Simulation summary

Li6SbAs (space group R-3m), (10-10) surface, 6.5 Å film | r²SCAN (remark: doubtful: it includes the strain energy of another functional's geometry) | surface formation energy: 0.6 J/m^2
(110)-oriented fluorite SrF₂ surface, 12.0 Å thick | MS2 (remark: doubtful: it includes the strain energy of another functional's geometry) | surface formation energy: 0.6 J/m^2 [experimental value: SrF2 (fluorite, Fm-3m): surface energy 0.356 J/m² (controlled cleavage)]
CoCu5 (space group P2/m), (001) surface, 6.2 Å film | GGA-PBEsol | surface formation energy: 1.7 J/m^2
KF (space group Fm-3m), (001) surface, 13.6 Å film | GGA-PBEsol (remark: doubtful: it includes the strain energy of another functional's geometry) | surface formation energy: 0.2 J/m^2
(100)-oriented monoclinic Nb₂Mo₃ surface (space group C2/m), 19.4 Å thick | GGA-PBEsol | surface formation energy: 3.2 J/m^2
(010)-oriented orthorhombic CsRbSiBrI₅ surface (space group Imm2), 4.0 Å thick | PET-OMat-S+D3(BJ) (machine-learned potential) | surface formation energy: 0.2 J/m^2
Cu (space group Fm-3m), (111) surface, 16.4 Å film | MACE-MPA-0 (machine-learned potential) | surface formation energy: 1.2 J/m^2 [experimental value: Cu (Fm-3m): mean surface energy 1.67 J/m² (solid-vapour, used for boundary data at 1065 C)]
Li3Al2GaO6 (space group C2/m), (010) surface, 4.3 Å film | GGA-PBEsol | surface formation energy: 2.2 J/m^2
chalcopyrite AgGaS2 (space group I-42d), (110) surface, 8.0 Å film | GGA-PBEsol | surface formation energy: 0.4 J/m^2
Na2PtC2 (space group P-3m1), (11-20) surface, 9.1 Å film | PET-OMat-S (machine-learned potential) | surface formation energy: 0.4 J/m^2
CuAl (space group R-3m), (11-20) surface, 5.5 Å film | PET-MAD-S 1.6 (machine-learned potential) | surface formation energy: 1.4 J/m^2
(101)-oriented C16 Zr₂Fe surface, 10.4 Å thick | GGA-PBEsol | surface formation energy: 2.0 J/m^2
(0001)-oriented trigonal WCoAl surface (space group P3₁12), 8.5 Å thick | EAM (force field) | surface formation energy: 1.6 J/m^2
(100)-oriented orthorhombic NaTaO₃ surface (space group Cmcm), 10.8 Å thick | MS2 (remark: doubtful: it includes the strain energy of another functional's geometry) | surface formation energy: 0.3 J/m^2
(110)-oriented tetragonal Fe₂CoMn surface (space group P4/mmm), 7.8 Å thick | MEAM (force field) | surface formation energy: 2.0 J/m^2
(010)-oriented monoclinic Al₃BP₄ surface (space group Cm), 7.4 Å thick | GGA-PBE | surface formation energy: 0.6 J/m^2
(100)-oriented monoclinic CoPdGe₂ surface (space group P2₁), 4.8 Å thick | GGA-PBE (remark: doubtful: it includes the strain energy of another functional's geometry) | surface formation energy: 0.7 J/m^2
(001)-oriented monoclinic ordered RuGe₀.₅Si₀.₅ surface (space group P2₁), 9.5 Å thick | GGA-PBE (remark: doubtful: it includes the strain energy of another functional's geometry) | surface formation energy: 2.1 J/m^2
(11-20)-oriented trigonal B₂AlP₂As surface (space group P3m1), 7.0 Å thick | r2SCAN+D3(BJ) (remark: doubtful: it includes the strain energy of another functional's geometry) | surface formation energy: 1.2 J/m^2
(001)-oriented tetragonal RuO₂ surface (space group P4₂/mnm), 4.6 Å thick | GGA-PBEsol | surface formation energy: 2.3 J/m^2
BaCl2 (space group P-62m), (10-10) surface, 13.9 Å film | SevenNet-l3i5 (machine-learned potential) | surface formation energy: 0.2 J/m^2
chalcopyrite CdSnAs2 (space group I-42d), (110) surface, 8.6 Å film | PET-OMat-S (machine-learned potential) | surface formation energy: 0.4 J/m^2
(110)-oriented tetragonal TeSe surface (space group P4/mmm), 17.2 Å thick | optB88-vdW | surface formation energy: 0.3 J/m^2
CsLuS2 (space group R-3m), (11-20) surface, 7.9 Å film | r2SCAN+rVV10 (remark: doubtful: it includes the strain energy of another functional's geometry) | surface formation energy: 0.7 J/m^2